Computed values

KNa₂UBr₆ (R3, no. 146) | r²SCAN+U | K 3p electron count per atom (filled states): 6.0 | normalized first moment of the occupied K 3p projected density of states about the VBM: -13.97 eV | U 6d electron count per atom (filled states): 1.7 | U 5f electron count per atom (filled states): 3.2 | normalized first moment of the occupied U 5f projected density of states about the VBM: -0.07 eV | Br 4p electron count per atom (filled states): 5.5
InPTe₄ (P4̄2c, no. 112) | r²SCAN+rVV10 | In 5s electron count per atom (filled states): 1.1 | normalized first moment of the occupied In 5s projected density of states about the VBM: -5.71 eV | In 5p electron count per atom (filled states): 1.8 | normalized first moment of the occupied In 5p projected density of states about the VBM: -4.70 eV | P 3p electron count per atom (filled states): 3.3 | normalized first moment of the occupied P 3p projected density of states about the VBM: -4.84 eV
NaLiTl₂F₈ (P2/m, no. 10) | DFT-r2SCAN | Tl 6s electron count per atom (filled states): 0.6 | normalized first moment of the occupied Tl 6s projected density of states about the VBM: -4.45 eV | Tl 6p electron count per atom (filled states): 0.5 | normalized first moment of the occupied Tl 6p projected density of states about the VBM: -2.42 eV | F 2p electron count per atom (filled states): 5.6 | normalized first moment of the occupied F 2p projected density of states about the VBM: -1.37 eV
TiSn₂V₂S₆ (C2/m, no. 12) | DFT-r2SCAN | V 3d-band center vs. E_F (occupied states): -1.99 eV | S 3p electron count per atom (filled states): 4.7 | S 3p-band center vs. E_F (occupied states): -3.62 eV
Cd4Be3Si3O12S (P-43n) | DFT-r2SCAN | d_NN(Be–O): 1.63 angstrom | d_NN(Si–O): 1.63 angstrom | d_NN(Cd–O): 2.21 angstrom | d_NN(Cd–S): 2.51 angstrom
Mg₃Nb₆O₁₁ (P3̄m1, no. 164) | DFT-r2SCAN | average electron effective mass: 1.40 m₀
Na3Sc3TiTe8 (R-3m) | r²SCAN+rVV10 | density of states at the Fermi energy including spin-orbit interaction: 0.10 per eV per atom
ThCu₄Al₈ (I4/mmm, no. 139) | DFT-r2SCAN | Th 6d electron count per atom (filled states): 3.4 | Th 6d-band center vs. E_F (occupied states): -3.14 eV | Th 5f electron count per atom (filled states): 0.6 | Th 5f-band center vs. E_F (occupied states): -1.68 eV | Cu 3d electron count per atom (filled states): 9.7 | Cu 3d-band center vs. E_F (occupied states): -4.27 eV
PrZn₂Al₂ (I4/mmm, no. 139) | DFT-r2SCAN | spectral reflectance R(λ) at 450 nm: 60 % | spectral reflectance R(λ) at 550 nm: 55 % | spectral reflectance R(λ) at 633 nm: 57 % | spectral reflectance R(λ) at 650 nm: 57 %
Rh₁₂Ir₃Pt (P4/mmm, no. 123) | DFT-r2SCAN | density of states at the Fermi level: 1.15 per eV per atom
TbPtP (P6̄m2, no. 187) | DFT-r2SCAN | spectral reflectance R(λ) at 450 nm: 35 % | spectral reflectance R(λ) at 550 nm: 41 % | spectral reflectance R(λ) at 633 nm: 46 % | spectral reflectance R(λ) at 650 nm: 47 %
Nb₃V (Fm3̄m, no. 225) | DFT-r2SCAN | magnetization M: 0.00 Bohr magnetons per atom
C₃₀H₁₈N₆O₄S₁₂ (P1̄, no. 2) | r²SCAN+rVV10 | N 2p electron count per atom (filled states): 3.1 | normalized first moment of the occupied N 2p projected density of states about the VBM: -6.19 eV | S 3p electron count per atom (filled states): 3.8 | normalized first moment of the occupied S 3p projected density of states about the VBM: -4.71 eV
TaPd₅Al (P4/mmm, no. 123) | DFT-r2SCAN | interband ε_2 averaged over 800–2500 nm: 21
MgV₅O₁₀ (P1, no. 1) | r²SCAN+U | ⟨q_Bader⟩(Mg): 1.75 e | ⟨q_Bader⟩(V): 2.10 e | ⟨q_Bader⟩(O): -1.23 e
Sc4SnCSb (Cmcm) | DFT-r2SCAN | unscreened Drude plasma frequency ħω_p: 2.16 eV | minimum unscreened plasma energy over polarizations: 2.08 eV | energy of the lowest plasmon mode: 15.19 eV | α_s (opaque sample): 56 % | T_vis of a 10 nm film: 30 % | hyperbolic window width: 0.00 eV